DFT results

Q: What does Boltzmann transport at a constant relaxation time (r2SCAN's bands fitted to HSE06's, with spin-orbit coupling) give for InSbSe4 (P2/m) (temperature: 900, bands: hse06, doping: 20)?
A: The Seebeck coefficient at 900 K and a hole concentration of 10²⁰ cm⁻³ in the constant relaxation time approximation is 111 μV/K, the conductivity effective mass at a hole concentration of 10²⁰ cm⁻³ and 900 K is 1.00 mₑ, the complexity factor (p-type, 10²⁰ carriers/cm³, 900 K) is 2.2, the power factor S²σ at optimal hole doping at 900 K for a relaxation time of 10 fs is 45.7 μW/(cm K²), the peak thermoelectric power factor (PF) for holes along the most favourable axis at 900 K with a constant relaxation time of 10 fs is 53.6 μW/(cm K²) and the thermoelectric power factor (PF) anisotropy ratio, best/worst axis, with hole doping optimised for the best axis (T = 900 K) is 1.3.

Task: estimate the Boltzmann transport at a constant relaxation time (r2SCAN's bands fitted to HSE06's, with spin-orbit coupling) result for CaMgZnAs2 (P3m1) (temperature: 900, bands: hse06, doping: 20).
Answer: Seebeck coefficient at 900 K and a hole concentration of 10²⁰ cm⁻³ in the constant relaxation time approximation 217 μV/K, conductivity effective mass at a hole concentration of 10²⁰ cm⁻³ and 900 K 0.57 mₑ, complexity factor (p-type, 10²⁰ carriers/cm³, 900 K) 1.6, power factor S²σ at optimal hole doping at 900 K for a relaxation time of 10 fs 34.0 μW/(cm K²), peak thermoelectric power factor (PF) for holes along the most favourable axis at 900 K with a constant relaxation time of 10 fs 34.3 μW/(cm K²) and thermoelectric power factor (PF) anisotropy ratio, best/worst axis, with hole doping optimised for the best axis (T = 900 K) 1.0